trigonal Co10NiCu [P3m1], Ru-for-Co substitution (site 2 of 10), 10% Ru / optB88-vdW / N(E) within ~0.4 eV of EF: 1.076 states/eV per atom / spin polarization ratio near the Fermi energy: -36.33 % / net spin magnetisation per cell: 13.83 μB / max. atomic spin moment ms: 1.607 μB
tetragonal SrVCoP2 [I-4m2], Ni-for-Co substitution, 1 in 5 / r2SCAN+rVV10 (remark: doubtful: it includes the strain energy of another functional's geometry) / substitutional energy: -0.43 eV
cubic CaY2O4 [Fd-3m], Pb-for-Y substitution, 1 in 16 / r2SCAN+rVV10 / calculated largest Eg near the Fermi energy: 2.661 eV / calculated energy gap between occupied and unoccupied states: 0.415 eV
triclinic In5AlAs4Sb2 [P1], neutral As vacancy (site 4 of 4), 24-atom cell, from the pure elements / r²SCAN / E_f: 3.00 eV